DFT results

Crystal, Symmetry, Functional, E_f [eV per atom]
Cd2STe, P3m1, GGA-PBEsol, -0.46